Computed values

With GGA-PBEsol, we obtain for Hf2 Si8 Ti1 Zr1 (C222) an electronic density of states near the Fermi level (within about 0.4 eV) of 0.341 states/eV per atom.

With HISS, we obtain for a neutral phosphorus monovacancy (V_P) (4-fold site) in Cu1 Ir4 P3 Y2 (P-4m2) (40-atom cell) an electronic density of states near the Fermi level (within about 0.4 eV) of 0.227 states/eV per atom.

Calculations on Ni3 Si2 Zn1 (P6/mmm) with WC yield an electronic density of states near the Fermi level (within about 0.4 eV) of 0.421 states/eV per atom.

Calculations on Ge substituting for As in Cu9SbAs2S12 (I-42m) (1 in 4) with r2SCAN+SOC yield an electronic density of states near the Fermi level (within about 0.4 eV) of 0.283 states/eV per atom.

With DFT-LDA, we obtain for A15 Nb3Ir an electronic density of states near the Fermi level (within about 0.4 eV) of 0.763 states/eV per atom.

Calculations on nitrogen-site arsenic (As_N) (site 4 of 4) in C1 N4 V1 W4 (P3m1) (1 in 16) with GGA-PBEsol yield an electronic density of states near the Fermi level (within about 0.4 eV) of 0.360 states/eV per atom.

With r²SCAN, we obtain for Cr3 Se8 Sn2 (C2/m) an electronic density of states near the Fermi level (within about 0.4 eV) of 0.234 states/eV per atom, a degree of spin polarisation around E_F of 20.90 % and a maximum local spin moment of 3.294 μB.

With GGA-PBEsol, we obtain for a neutral copper-on-magnesium antisite (Cu_Mg) in Cu1 Ir2 Mg1 Sc4 (R-3m) (32-atom cell) an electronic density of states near the Fermi level (within about 0.4 eV) of 0.652 states/eV per atom.

With vdW-DF-cx, we obtain for a sheet of Nb1 S8 Sn3 an electronic density of states near the Fermi level (within about 0.4 eV) of 0.215 states/eV per atom.

Calculations on a neutral palladium-on-silver antisite (Pd_Ag) in Ag1 Cu2 Pd3 (P-3m1) (54-atom cell) with r2SCAN+SOC yield an electronic density of states near the Fermi level (within about 0.4 eV) of 0.519 states/eV per atom.

With GGA-PBEsol, we obtain for a neutral H interstitial in Ba2Pt3Zn6 (P31m) (33-atom cell) an electronic density of states near the Fermi level (within about 0.4 eV) of 0.367 states/eV per atom.

With GAM, we obtain for a neutral Zr-on-In antisite in Zr2PdNi3In2 (P-4m2) (32-atom cell) an electronic density of states near the Fermi level (within about 0.4 eV) of 0.710 states/eV per atom.

Calculations on Ni1 Ti2 W1 (Cmmm) with GGA-PBEsol yield an electronic density of states near the Fermi level (within about 0.4 eV) of 0.935 states/eV per atom, a G_VRH of 62.63 GPa, an isotropic Young's modulus in the Voigt–Reuss–Hill (VRH) scheme of 168.8 GPa, a Poisson's ratio ν_H in the Hill approximation of 0.347, an isotropic aggregate V_P of 5.239 km/s and an isotropic aggregate V_S of 2.533 km/s.

With r²SCAN, we obtain for Cu2 Nb3 (I4/mmm) an electronic density of states near the Fermi level (within about 0.4 eV) of 0.587 states/eV per atom.

With GGA-PBEsol, we obtain for aluminum-site vanadium (next to 9 Al and 3 Mn) in rhombohedral Mn5Al8 (1 in 16) an electronic density of states near the Fermi level (within about 0.4 eV) of 0.670 states/eV per atom, a degree of spin polarisation around E_F of -13.32 %, a total spin moment per cell of 2.89 μB and a maximum local spin moment of 0.936 μB.

With DFT-LDA, we obtain for C1 Ge1 Nb1 Zr1 (P-3m1) an electronic density of states near the Fermi level (within about 0.4 eV) of 0.399 states/eV per atom.

With TM, we obtain for a neutral cobalt monovacancy (V_Co) (next to 8 Co, 1 Mo and 3 Ta) in Co9 Mo1 Ta2 (P-3m1) (36-atom cell) an electronic density of states near the Fermi level (within about 0.4 eV) of 0.866 states/eV per atom.

With GGA-PBEsol, we obtain for a neutral antimony monovacancy (V_Sb) (site 2 of 3) in ordered InP0.25Sb0.75 (R3m) (32-atom cell) an electronic density of states near the Fermi level (within about 0.4 eV) of 0.179 states/eV per atom.

With GGA-PBEsol, we obtain for ordered MnAl0.75Ga2.25 (P2/m) an electronic density of states near the Fermi level (within about 0.4 eV) of 0.399 states/eV per atom, a degree of spin polarisation around E_F of 12.53 %, a maximum local spin moment of 0.959 μB and an enthalpy of mixing ΔH_mix from the P42/mnm end members MnGa3 and MnAl3 of 12.32 meV per atom.

With r2SCAN+D3(BJ), we obtain for Hf2Zr5NbN8 (P2/m) an electronic density of states near the Fermi level (within about 0.4 eV) of 0.311 states/eV per atom.

With BEEF-vdW, we obtain for a neutral gold-on-indium antisite (Au_In) in Ag1 Au1 In1 Pd1 (P42/mmc) (32-atom cell) an electronic density of states near the Fermi level (within about 0.4 eV) of 0.340 states/eV per atom.

Calculations on Ca2 Mg9 Sr1 (R-3m) with GGA-PBEsol yield an electronic density of states near the Fermi level (within about 0.4 eV) of 0.622 states/eV per atom.

Calculations on Ge1 Hf1 Ti1 (P31m) with GGA-PBEsol yield an electronic density of states near the Fermi level (within about 0.4 eV) of 0.645 states/eV per atom.

With HSE06+D3(BJ), we obtain for a neutral tellurium monovacancy (V_Te) (site 1 of 3) in As1 Sb3 Te3 (C2/m) (42-atom cell) an electronic density of states near the Fermi level (within about 0.4 eV) of 0.160 states/eV per atom.